Calculations on neodymium-doped HfO₂, antipolar orthorhombic phase (Pbca), 6.25% of cation sites doped, 1.56% of oxygen sites vacant as compensation (stress-free, one quasi-random Hf30Nd2O63 cell) with r2SCAN+rVV10 (remark: not checked against measurements) yield an energy relative to the polar orthorhombic Pca2_1 phase of -12.7 meV per formula unit.
With HSE06 on r2SCAN+rVV10 geometries, we obtain for Lu-doped, O-deficient tetragonal Hf₀.₅Zr₀.₅O₂ (P42/nmc) with Lu on 18.8% of cation sites and compensating vacancies on 4.69% of O sites (stress-free, one quasi-random Hf13Zr13Lu6O61 cell) (remark: the same calculation in r2SCAN+rVV10 missed its lab check; the polar phase is strongly distorted; nearer to cubic than to tetragonal) an energy relative to the polar orthorhombic Pca2_1 phase of -42.5 meV per formula unit.
Calculations on the nonpolar orthorhombic Pbcn polymorph of HfO₂ at an Si cation fraction of 6.25% (stress-free, one quasi-random Hf30Si2O64 cell) with r2SCAN+rVV10 (remark: not checked against measurements) yield an energy relative to the polar orthorhombic Pca2_1 phase of 24.0 meV per formula unit.
With DFT-r2SCAN, we obtain for monoclinic (P21/c) Hf0.5Zr0.5O2 with Sc on 12.5% of the cation sites and Nb on 12.5% of the cation sites (stress-free, one quasi-random Hf12Zr12Sc4Nb4O64 cell) (remark: not checked against measurements) an energy relative to the polar orthorhombic Pca2_1 phase of -55.0 meV per formula unit.